Calculated properties

Crystal & System & Functional & Remark & Intrinsic coercive field from the path's steepest slope (forward) [MV/cm] & Intrinsic coercive field from the path's steepest slope (backward) [MV/cm] \\
\hline
magnesium-doped Hf$_{0.5}$Zr$_{0.5}$O$_{2}$ in the polar Pca2_1 phase, Mg on 3.12% of cation sites with compensating V_O on 1.56% of O sites & (111) film at 0% biaxial strain, one quasi-random Zr16Hf15MgO63 cell, uniform polarization reversal with oxygen crossing the cation planes, through Pbcm & r²SCAN & the same calculation in r2SCAN+rVV10 missed its lab check; real films switch at far lower fields & 16.7 & 16.3 \\
12.5 cat% Al-doped polar orthorhombic HfO$_{2}$ (Pca21) with charge-compensating vacancies on 3.12% of the oxygen sites and dopants sequentially filling neighboring cation layers perpendicular to the c axis & stress-free, Hf28Al4O62 cell, uniform polarization reversal with oxygen crossing the cation planes, through Pbcm & r²SCAN & the same calculation in r2SCAN+rVV10 missed its lab check; real films switch at far lower fields & 15.6 & 15.6 \\
bismuth-doped HfO$_{2}$ in the polar Pca2_1 phase, Bi on 6.25% of cation sites with compensating V_O on 1.56% of O sites & stress-free, one quasi-random Hf30Bi2O63 cell, uniform polarization reversal through the tetragonal structure & r²SCAN & the same calculation in r2SCAN+rVV10 missed its lab check; the tetragonal structure is distorted; real films switch at far lower fields & 15.4 & 11.3 \\
polar orthorhombic ZrO$_{2}$ with both Sn substitution (3.12% of cation sites) and uncompensated O-site vacancies (1.56% of O sites) & stress-free, one quasi-random Zr31SnO63 cell, uniform polarization reversal with the polar and spacer layers swapping roles & LDA & the same calculation in r2SCAN+rVV10 missed its lab check; real films switch at far lower fields & 9.4 & 7.3 \\
wurtzite GaN & (0001) film at -2% biaxial strain, uniform polarization reversal through the layered hexagonal structure & r2SCAN+rVV10 & this method missed its lab check; real films switch at far lower fields & 55.0 & 55.0 \\
chromium-doped ZrO$_{2}$ in the polar Pca2_1 phase, Cr on 12.5% of cation sites with compensating V_O on 3.12% of O sites & stress-free, one quasi-random Zr28Cr4O62 cell, uniform polarization reversal through the tetragonal structure & GGA-PBEsol & the same calculation in r2SCAN+rVV10 missed its lab check; the tetragonal structure is distorted; real films switch at far lower fields & 30.3 & 26.6 \\
gallium-doped wurtzite Al$_{0.75}$Sc$_{0.25}$N (16.7% of cation sites) & (0001) film at +3% biaxial strain, one quasi-random Al28Sc12Ga8N48 cell, uniform polarization reversal through the layered hexagonal structure & LDA & the same calculation in r2SCAN+rVV10 missed its lab check; real films switch at far lower fields & 14.2 & 13.8 \\
HfO$_{2}$ with tungsten on 6.25% of its cation sites and charge-compensating vacancies on 3.12% of its cation sites, in the polar orthorhombic Pca2_1 phase & stress-free, one quasi-random Hf29W2O64 cell, uniform polarization reversal through the tetragonal structure & r2SCAN+rVV10 & this method missed its lab check; the tetragonal structure is distorted; real films switch at far lower fields & 13.7 & 14.2 \\